{"formula": "tetragonal Co2 Ta1", "sg": "I4/mmm", "xc": "PBEsol", "theoretical bandgap energy [eV]": 0.0}
{"formula": "tetragonal GdNbO4", "case": "(001) biaxial strain, ε = -1.2%", "xc": "PBEsol", "maximum spin magnetic moment on a single atom [μB]": 6.782, "strain energy per atom [meV per atom]": 3.971, "mean in-plane stress σ∥ (positive = tensile) [GPa]": -3.991}
{"formula": "orthorhombic Eu1 In1 Zn1", "sg": "Imm2", "case": "(001) biaxial strain, ε = +0.8%", "xc": "HSE06", "near-Fermi-level density of states (DOS, window half-width ≈ 0.2 eV) [states/eV per atom]": 0.303, "spin polarization P close to the Fermi level [%]": 31.00, "maximum spin magnetic moment on a single atom [μB]": 7.042, "strain energy per atom [meV per atom]": 0.913, "mean in-plane stress σ∥ (positive = tensile) [GPa]": 0.651}
{"formula": "Li2TiF6", "sg": "P42/mnm", "case": "at 3 GPa", "xc": "PBEsol", "lowest Γ-point phonon frequency excluding acoustic modes (imaginary reported as negative) [cm^-1]": 55.91, "mean electronic dielectric constant ε∞": 2.550, "mean long-wavelength refractive index": 1.597, "signed birefringence (nε − nω)": 0.024}
{"formula": "monoclinic K1 Ni1 O4 S1", "sg": "C2/m", "xc": "PBE+U", "unit-cell edge length a [Å]": 9.223, "cell parameter along the b axis [Å]": 5.334, "unit-cell parameter c [Å]": 8.648, "lattice parameter β (conventional cell) [°]": 90.10}
{"formula": "monoclinic C2H12N12O4", "sg": "C2/c", "case": "under 2 GPa pressure", "xc": "DD-r2SCANH", "theoretical Eg^dir [eV]": 4.798}
{"formula": "tetragonal Cd1 Pd2 Pt5", "sg": "I4/mmm", "xc": "r2SCAN", "unit-cell edge length a [Å]": 3.957, "unit-cell parameter c [Å]": 15.88, "mass density [g/cm3]": 17.37, "avg. NN distance rNN [Å]": 2.763, "shortest Pd–neighbor distance in the first coordination shell [Å]": 2.751, "maximum first-shell bond length around palladium [Å]": 2.817}
{"formula": "Co2WSi3", "sg": "P-4m2", "case": "-0.8% biaxial strain in the (001) plane", "xc": "PBEsol", "V/N [Å³/atom]": 13}
{"formula": "tetragonal Ag4 Ca2 In3 Mg1", "sg": "P-4m2", "xc": "r2SCAN+rVV10", "near-Fermi-level density of states (DOS, window half-width ≈ 0.2 eV) [states/eV per atom]": 0.502}
{"formula": "monoclinic Cd1 Cu2 Ge1 Se2 Te2", "sg": "C2", "case": "(010) biaxial strain, ε = -0.8%", "xc": "PBEsol", "strain energy per atom [meV per atom]": 0.658, "mean in-plane stress σ∥ (positive = tensile) [GPa]": -0.500}
{"formula": "trigonal Co1 Ir2 Ru1 Si2", "sg": "P3m1", "xc": "PBEsol+DMFT", "maximum dynamically screened moment of a d shell in the paramagnetic state [μB]": 0.496, "largest instantaneous d-shell magnetic moment [μB]": 1.483, "quasiparticle mass enhancement": 1.307}
{"formula": "monoclinic Ni3 Pd1 Pt1 Zr1", "sg": "Cm", "case": "Cm chemical order, 33% hetero-pairs", "xc": "HSE06", "remark": "doubtful: it includes the strain energy of another functional's geometry", "E − E(R3m ordering) [meV per atom]": 11.15}